r²SCAN run on Gd2Cu2O2TeS (space group P4mm) finished: hole mass (in the ab plane) = 0.44 m_e, hole mass (along c) = 3.4 m_e
r²SCAN run on LaNiSiH (space group P4/nmm) finished: states at the Fermi level = 0.55 per eV per atom
HSE run on CsZnPuTe3 (space group Cmcm) finished: calculated band gap = 1.68 eV
r²SCAN run on TmOsB4 (space group Pbam) finished: reflectance (450 nm) = 41 %, reflectance (550 nm) = 39 %, reflectance (633 nm) = 38 %, reflectance (650 nm) = 38 %